Computed values

compound & space group & case & method & remark & result \\
\hline
ordered Sn₀.₁₂₅Ge₀.₈₇₅B₃ & Cm & - & HSE & - & heat of formation 0.0 eV per atom \\
Al2GeO5 & Pnma & - & r²SCAN & - & atomic volume 11 A^3/atom \\
half-Heusler FeTaSb & - & - & DD-r2SCANH with spin-orbit coupling & - & lowest direct band-to-band transition energy minus band gap in DD-r2SCANH 0.69 eV \\
CrNi₆O₈ & P4̄m2 & - & r2SCAN+U+rVV10 & - & ρ 6.13 g/cm³; decomposition energy ΔEd (compound minus competing phases) 121 meV/atom; N(EF) 0.30 per eV per atom \\
Nb₃ScO₆ & R32 & - & HSE & without LO-TO splitting & highest Γ-point phonon frequency 677 1/cm \\
Cs2Li3VO4 & Ibam & temperature: 300 & Boltzmann equation in r2SCAN+U & without scattering by spins & r2SCAN+U BTE lattice thermal conductivity κ_lat at 300 K, averaged over x, y and z 2.31 W m-1 K-1; lattice thermal conductivity along the least conductive direction at 300 K (BTE, r2SCAN+U) 0.61 W m-1 K-1; ratio of maximum to minimum directional lattice thermal conductivity at 300 K from the Boltzmann transport equation with r2SCAN+U 5.66 \\
Fe₂BiSbO₆ & R3 & - & HSE06, on the structure from r2SCAN+U & - & electronic contribution to the dielectric constant 5.77 \\
K2CuVSe2S2 & Fdd2 & - & r²SCAN & - & atomic volume 26 A^3/atom \\